Computed values

r2SCAN predicts that Ag4Al3Cd2 [No. 38] has a net magnetic moment of 0.00 μB/atom.
HSE06 gives F10K12SiTe3 [No. 166] a net magnetic moment of 0.00 μB/atom.